r²SCAN+rVV10 gives Ba3Ir4Ge16 (Fmmm) a density of states within about 0.4 eV of the Fermi level of 0.422 states/eV per atom.
DFT (r2SCAN) predicts that a Cu_Rh center in Mg6Rh2Pt (#164) (1 out of 8) has a density of states within about 0.4 eV of the Fermi level of 0.344 states/eV per atom.